Calculated properties

the product complex of the gas-phase ligand exchange MoOCl4 + Al(N(CH3)2)3 → MoO(N(CH3)2)Cl3 + Al(N(CH3)2)2Cl (in the singlet electronic state) was studied in r2SCAN-D4//ωB97X-D3(BJ) (remark: not checked against measurements), where its enthalpy at 298 K relative to the separated reactants equals -104.1 kJ/mol. An O atom (bonded to 4 In; 3.95 Å from the defect) at an O vacancy (charge +2; the missing O was bonded to 4 In; nearest metals In at 2.3 Å, In at 2.3 Å, In at 2.5 Å, In at 2.7 Å and Ga at 3.8 Å) in amorphous ternary oxide containing indium and gallium in a mole ratio of 2 to 1 was studied in r²SCAN (remark: not checked against measurements; a learned potential made the glass; without the cell's charged background, about 0.2 eV higher per unit of positive charge; with the core hole its sign may differ), where its initial-state O 1s binding-energy shift (relative to its element's mean in the defect-free film) equals 0.03 eV and its initial-state O 1s binding-energy shift (relative to the same atom without the defect) equals -0.16 eV. The etch step *GaCl2 + HCl(g) → *GaCl2-Cl + H (on 1 As), where Cl is shared with Ga (HCl splitting its H-Cl bond; once the site has reacted with 2 HCl) on pristine GaAs(110) (1.35 nm² supercell) was studied in RPBE//r2SCAN+rVV10 (remark: not checked against measurements), where its adsorption energy before reaction (negative if bound) equals 0.05 eV and its reaction energy (from the separated reactants to the product) equals -0.29 eV. zincblende GaN with 16.7% Cr cation substitution (fully relaxed, single Ga40Cr8N48 SQS) was studied in r²SCAN (remark: not checked against measurements), where its lattice constant a equals 4.504 Å. Zn on Ti's site at the I2 stacking fault on (0001) in Ti in P63/mmc was studied in r²SCAN (remark: this method probably overstates the magnetism), where its distance from Zn to its nearest atom (on the site nearest the fault plane) equals 2.882 Å, its distance from Zn to its nearest atom (far from the fault) equals 2.844 Å and its relaxation volume (far from the fault) equals -4.0 Å³. The recoil ejection of AlF2 from the surface of fluorinated α-Al2O3(0001), with 15.3 bridging F per nm², then modified (O replaced by 2 F: 1.5 per nm²) (outward momentum normal to the surface imparted to the entire AlF2 moiety, attached via 3 Al–F bonds with its Al lying 1.10 Å beneath the topmost atom, 1.37 nm² simulation cell, 0 K) was studied in r²SCAN, where its mean length of its Al-F bonds to the surface (before the kick) equals 1.87 Å, its mean Al-F bond length within the group (before the kick) equals 1.66 Å, its total Bader charge of the group (before the kick) equals 0.85 e, its Bader charge of the kicked Al (before the kick) equals 2.53 e and its mean Bader charge of the F bonded to it (before the kick) equals -0.86 e. Within HSE06-D3(BJ)//r2SCAN+rVV10, the etch step (*N)2(*NH)Si(OH) + H2O(g) + H2O(g) → (*N)(*NH)Si(OH)2 + *NH + H2O(g) (H2O breaking the Si-N back bond (to *N), with a second H2O as the proton's relay) on NH2/NH-terminated a-Si3N4 (4.3 NH2 nm⁻², 4.3 NH nm⁻²) (attack on the 1.86 Å bond of the Si with pre-reaction bonds to O (1.64 Å) and N (1.71, 1.79, 1.86 Å), in a cell of 1.16 nm²) (remark: not checked against measurements; its edge-sharing tetrahedra may be unusually reactive; one patch of a glass that a learned potential made; one site of one small amorphous model; the surface is metastable, as it has a lower form) is found to have a reaction energy (from the separated reactants to the separated products) of -1.77 eV. Within r²SCAN, an O atom (bonded to 2 Ga and 1 Zn; 2.58 Å from the defect) at interstitial H (charge -1; as a hydroxyl; nearest metals Ga at 2.5 Å, Zn at 2.5 Å, Ga at 2.5 Å, Ga at 2.5 Å and Ga at 2.7 Å) in amorphous phase of In-Ga-Zn-O with 1:4:1 cation stoichiometry (remark: not checked against measurements; a learned potential made the glass; metals trap two of the electrons, and in HSE06 such forms are almost never as stable as charge +1; includes a lasting rearrangement of the glass; without the cell's charged background, about 0.2 eV higher per unit of positive charge; with the core hole its sign may differ) is found to have an initial-state O 1s binding-energy shift (relative to its element's mean in the defect-free film) of 0.04 eV and an initial-state O 1s binding-energy shift (relative to the same atom without the defect) of 0.42 eV. SiMe3Cl adsorbed on Si(111), with one OH on each top Si atom (coverage 0.87 per nm², intact) was studied in HSE06-D3//r2SCAN+rVV10 (remark: not checked against measurements; an idealized termination), where its adsorption energy (negative if bound) equals -0.46 eV. gaseous GaBrF2 was studied in ωB97X-D3(BJ), where its dipole moment equals 1.33 D. cubic ZnS (F-43m) with a 3.12% Cl fraction on the S sublattice (8.0×10²⁰ cm⁻³) (neutral dopants on a regular lattice, r2SCAN cell of the dopant-free crystal, SOC off) was studied in HSE06 on r2SCAN geometries (remark: this method missed its lab check), where its calculated change in the band gap (undoped host with as many electrons in jellium) equals -0.094 eV. A pair made of substitutional silicon on the gallium site and substitutional silicon on the gallium site in 3C-gallium(III) phosphide (charge +1, C2v symmetry, local vibrational mode: the 2nd highest of 6, shared by the defect's Si and Si) was studied in PBEsol at r2SCAN's lattice, where its harmonic wavenumber (64-site cell, one k-point) equals 434 cm-1. a cluster of 4 Ru atoms on the clean rutile TiO2(110) surface (lowest-energy structure found, unreacted with the surface) was studied in rev-vdW-DF2 (remark: the same calculation in r2SCAN+rVV10 missed its lab check; the intact adatom is only metastable; depends on the slab's thickness), where its binding energy per atom against isolated adatoms (positive if bound) equals 1.45 eV and its energy to detach one atom as an isolated adatom equals 2.44 eV. An O atom (bonded to 1 In and 3 Zn; 3.32 Å from the defect) at an O vacancy (charge 0; the missing O was bonded to 2 In and 1 Zn; nearest metals In at 1.7 Å, In at 2.2 Å, Zn at 2.4 Å, In at 3.0 Å and In at 3.1 Å) in amorphous In-Ga-Zn oxide (In:Ga:Zn = 2:1:3) was studied in r²SCAN (remark: not checked against measurements; a learned potential made the glass; with the core hole its sign may differ), where its initial-state O 1s binding-energy shift (relative to its element's mean in the defect-free film) equals 0.18 eV and its initial-state O 1s binding-energy shift (relative to the same atom without the defect) equals 0.01 eV. the gas-phase abstraction Pt(CH3)2(cod) + O → Pt(CH2)(CH3)(cod) + OH (cod: 1,5-cyclooctadiene) was studied in transition-state theory with Eckart tunneling on PW6B95-D3(BJ)//ωB97X-D3(BJ) (remark: not checked against measurements), where its log10 of the rate constant in cm³ molecule⁻¹ s⁻¹ (100 °C, high-pressure limit) equals -10.8, its log10 of the rate constant in cm³ molecule⁻¹ s⁻¹ (200 °C, high-pressure limit) equals -11.1, its log10 of the rate constant in cm³ molecule⁻¹ s⁻¹ (300 °C, high-pressure limit) equals -11.2 and its log10 of the rate constant in cm³ molecule⁻¹ s⁻¹ (400 °C, high-pressure limit) equals -11.3. A pair made of substitutional zirconium on the silicon site and an oxygen self-interstitial in quartz (silicon dioxide) in P3221 (total magnetization (μB): 0 for q = 0, 1 for q = -1) was studied in HISS, where its mass-weighted displacement ΔQ between the charge states (0/-1) equals 4.90 amu^½ Å and its largest displacement of an atom between the charge states (0/-1) equals 0.64 Å. Within HSE, interstitial C near the interface of nitrided SiO2 on the polar faces of 4H-SiC (5.9 Å into the 4H-SiC from interface 1, the Si face, (0001), of 4H-SiC against nitrided SiO2, bonded to 1 C + 2 Si at charge +2, bonded to 1 C + 3 Si at charge -2) (remark: one site in one model; this method missed its lab check) is found to have a vertical level above valence band of 4H-SiC (charge +2 to +1) of 1.50 eV, a relaxation energy after the vertical transition (charge +2 to +1) of 0.57 eV, a vertical level above valence band of 4H-SiC (charge +1 to +2) of 0.37 eV, a relaxation energy after the vertical transition (charge +1 to +2) of 0.56 eV and a mass-weighted displacement ΔQ between the charge states (+2/+1) of 1.4 amu^½ Å. a bilayer of GaSe-type In2SSe (S-In-In-Se from the bottom) in AbbA CaaC stacking (registry given bottom first, anions in caps) was studied in r2SCAN+rVV10 (remark: not checked against measurements), where its energy relative to AbbA BccB stacking equals 1.19 meV per unit cell, its electrostatic potential step (vacuum above minus below) equals 301.6 mV and its electron transfer from the lower layer to the upper equals 0.84 ×10¹² cm⁻². Within r²SCAN, m-ZrO2 in P21/c with S replacing anions on 1.56% of anion sites (supercell of Zr32O63S, σ_ij = 0 for all components) is found to have a mean static permittivity (at fixed strain) of 21.1, a lowest principal static permittivity (at fixed strain) of 17.2, a middle principal static permittivity (at fixed strain) of 22.0 and a highest principal static permittivity (at fixed strain) of 24.0. Within PBEsol on r2SCAN+rVV10 geometries, a polar o-phase (Pca21) Hf0.5Zr0.5O2 (001) layer between two grounded Ni (001) contacts (monodomain ordered-alloy ferroelectric 8 cation layers thick, fcc Ni constrained to its in-plane lattice, abrupt interfaces, polarization with respect to Fm-3m fluorite) (remark: not checked against measurements) is found to have an out-of-plane electric field in the film (negative if it opposes the polarization) of 2.5 MV/cm. Within r2SCAN + T-matrix and Boltzmann transport, substitutional niobium on the silicon site in 4H-carborundum in P63mc (4H, Si(k) site, neutral charge state, 1 unpaired electron, defect concentration 1 × 10²⁰ cm⁻³, directionally averaged) (remark: this method missed its lab check; leaves out scattering by the defect's spin or reorientation; rough, as its electronic state depends on the k-points; the force constants are rough) is found to have a reduction of the lattice thermal conductivity at 300 K of 64 % and an added thermal resistivity at 300 K of 4.2 m K/kW. Within DD-PBE0 on HSE06 geometries, a pair made of substitutional aluminum on the zirconium site and substitutional tantalum on the zirconium site in baddeleyite (zirconium oxide) (charge -1, spin 1/2, about C1 symmetry, nucleus: O with 1 Al at 2.08 Å, 2 Zr at 2.15 to 2.46 Å and 1 Ta at 2.23 Å, 2.23 Å from the atom with the most spin) is found to have an isotropic ¹⁷O hyperfine coupling a of 0.06 MHz, an axial ¹⁷O hyperfine coupling b (A∥ = a + 2b) of -3.69 MHz, a quadrupole coupling eQVzz/h of ¹⁷O of 1.77 MHz and a net spin on the atom (in its Voronoi cell) of 0.032 electrons. Within r2SCAN+rVV10, the band of the up-and-down vibration of H bonded to three Ru (one mode per cell) at the reacting site after the step NMe2* → MeN=CH2* + H* (earlier: NMe2 is adsorbed alone) on clean Ru(0001) (1.0 nm² supercell) (remark: not checked against measurements; the product may have lower forms) is found to have an infrared intensity (per cell, field normal to the surface) of 0.0 km/mol. Within harmonic transition-state theory on optB88-vdW//rev-vdW-DF2, the reaction of surface-bound Si2H6 with one fluorine adatom to yield SiH3SiH2 and HF, both adsorbed, on the Si-terminated (210) face of HfSi (b axis shortest, a axis longest) (remark: the same calculation in rev-vdW-DF2 missed its lab check on barriers; an adsorbate has partly split; only an estimate, as no saddle converged) is found to have a log10 of the forward rate constant in s⁻¹ (200 °C, per site at unit coverages) of -4.5, a log10 of the forward rate constant in s⁻¹ (300 °C, per site at unit coverages) of -1.5, a log10 of the forward rate constant in s⁻¹ (400 °C, per site at unit coverages) of 0.7 and a log10 of the backward rate constant in s⁻¹ (300 °C, per site at unit coverages) of 9.8.